Calculated properties

HSE predicts that Ta on the Mg site in tetragonal C2 Mg1 [P4$_{2}$/mnm] (1 in 16) has a ΔE$_{sub}$ of 1.46 eV. r²SCAN predicts that P substituting for Te (site 3 of 4) in MgCd4SeTe4 [Cm] (1 in 12) has a theoretical maximum bandgap in the neighbourhood of the Fermi energy of 1.263 eV and a theoretical energy separation between the highest filled and lowest empty states of 0.000 eV. HISS gives the (0 1 0) facet of orthorhombic Au5 Sn1 Y6 [Cmmm] (15.2 Å film) (remark: doubtful: it includes the strain energy of another functional's geometry) an E$_{surf}$ of 1.04 J/m². LAK gives the (0 0 1) facet of monoclinic Ba1 O4 Te1 [P2$_{1}$/c] (20.3 Å film) an EA of 2.36 eV.